DFT results

When tetragonal Zr₂N₂S (#139) is calculated with hybrid DFT (HSE06), the calculated minimum direct band gap is 2.100 eV.
When tetragonal Rh₂ZnB₂ (#139) is calculated with DFT-PBEsol, the lowest zone-center optical phonon frequency (negative if imaginary) is 167.2 cm⁻¹, the phonon-limited in-plane resistivity ρab at 300 K is 8.649 micro-ohm cm, the c-axis electron-phonon resistivity at 300 K is 47.61 micro-ohm cm, the electron-phonon coupling constant λ is 0.164 and the electronic mean free path ℓ at 300 K is 20.23 nm.
We ran WC on tetragonal HfAg₂Au (#139) and found that its ΔHf is -0.17 eV/atom.
When rhombohedral NaBiSn₂O₆ (#146) is calculated with r²SCAN+D3(BJ)-ATM (remark: without LO-TO splitting), the highest-frequency Γ mode without LO–TO splitting is 743 cm⁻¹.
When hexagonal ordered W₀.₂₅Mo₀.₇₅Ru (#187) is calculated with MACE-MPA-0 (machine-learned potential), the GH is 84.04 GPa, the E_VRH is 228.9 GPa, the second-order elastic constant C11 is 379.8 GPa, the second-order elastic constant C12 is 210.2 GPa, the second-order elastic constant C13 is 211.5 GPa and the second-order elastic constant C33 is 471.0 GPa.
We ran DFT (LDA) on MgSnSe3 (R-3) and found that its average volume per atom is 24.2 Å³ per atom.
When monoclinic ordered Ga₀.₅Al₀.₅P (#8) (on the lattice of GaAlAs2) is calculated with DFT-PBEsol (remark: without LO-TO splitting), the highest-frequency Γ mode without LO–TO splitting is 376 cm⁻¹.
When orthorhombic Ti₂VSi₂Ge (#65) is calculated with DFT-PBEsol, the ρ(300 K) is 53.8 micro-ohm cm.